First-principles data

| formula | symmetry | case | method | remark | m$_{h}$* (harmonic average over directions) [m0] |
|---|---|---|---|---|---|
| boron oxide | R$\bar{3}$c, no. 167 | +3% biaxial strain in the (0001) plane, other dimensions held | r²SCAN | doubtful | 2.021 |
| SnZrTiS6 | - | sheet | r²SCAN | - | 0.301 |
| ordered CsPbCl$_{1.5}$Br$_{1.5}$ | P$\bar{4}$m2, no. 115 | - | GGA-PBEsol | - | 0.155 |
| 1T-hafnium disulfide | P$\bar{3}$m1, no. 164 | +1.12% shear strain between [1-100] and [0001] | LAK | - | 0.682 |
| fluorite calcium fluoride | - | +2.25% shear strain between [001] and [110] | GGA-PBEsol | doubtful | 1.903 |
| ordered BaHf$_{0.5}$Zr$_{0.5}$O$_{3}$ | P4/mmm, no. 123 | -1.6% biaxial strain in the (110) plane | SCAN | doubtful | 1.291 |
| Cu$_{3}$TaAs$_{2}$I$_{2}$ | Cmm2, no. 35 | - | GGA-PBE | - | 0.508 |
| InScAlN$_{3}$ | P3m1, no. 156 | - | r²SCAN | - | 0.632 |